First-principles data

Within HSE06, an interstitial H atom next to C incorporated on the N sublattice (H_i–C_N) in h-BN (at the measured lattice, charge -1, spin 1/2, about C3v symmetry, nucleus: B with 2 N at 1.45 Å and 1 C at 1.51 Å, 2.16 Å from the atom with the most spin, mean of 3 alike) (remark: this charge is never the stable one; in a test radical the isotropic part was over 25% off the all-electron value) is found to have an isotropic ¹¹B hyperfine coupling constant of 5.01 MHz and an axial part b of the boron-11 hyperfine tensor (where A∥ = a + 2b) of 5.11 MHz.